crystal; space group; system; functional; minimum B-Ni distance [Å]; B offset from the closest perfect-lattice Ni position (a vacancy) [Å]
cubic Ni; Fm3̄m, No. 225; vacancy-trapped boron, ferromagnetic, B with 8 Ni neighbors; RPBE; 2.13; 0.54